DFT results

[r²SCAN+rVV10] 5-atom Sn cluster on Si(100)-(2×1):H with one H on each dimer atom (remark: this method missed its lab check; reactions weren't searched for, so a lower one may exist): energy of the surface-bond-breaking configuration relative to the lowest-energy intact configuration = -0.56 eV
[r²SCAN+rVV10] clean anatase TiO2(101), reaction MeOH → OMe* + H* (dissociative adsorption), lateral cell size 1.16 nm²: change in zero-point energy from the adsorbed initial state to the transition state = -0.16 eV, ZPE contribution to the barrier height measured from the separated reactants = -0.09 eV, zero-point energy correction to the adsorption energy before reaction = 0.07 eV, ZPVE correction to the reaction energy from separated reactants to the product = 0.00 eV
[DFT-PBEsol] α-cristobalite SiO2(101) with 2.4 OSiMe3 and 2.4 OH per nm², band of the rock of CH3 bonded to Si (the 2nd highest in wavenumber of 3 such; one mode per cell) at the reacting site before the step O-H* + HfCl4 → O-HfCl3* + HCl, 1.6 nm² cell (remark: not checked against measurements; one of several forms of this termination; less sure, as it couples to atoms that were held; rough, from few k-points): total in-plane IR intensity per cell (both components added) = 0.9 km/mol
[DFT-r2SCAN] In-Ga-O in the amorphous phase (In:Ga at. ratio 2:1), O atom (neighbours Ga at 1.84 Å (which has 4 O), In at 2.19 Å (5 O), In at 2.44 Å (5 O), In at 2.44 Å (6 O); 2.33 Å from the defect) at an O vacancy (charge 0; the missing O was bonded to 2 In and 2 Ga; nearest metals Ga at 1.6 Å, In at 2.1 Å, Ga at 2.2 Å, In at 2.4 Å and Ga at 3.4 Å) (remark: such values missed their lab check; a learned potential made the glass; the structure isn't a minimum in HSE06; the sign means little, as η is near 1): ¹⁷O QCC (C_Q) = 2.73 MHz, electric field gradient asymmetry parameter = 0.97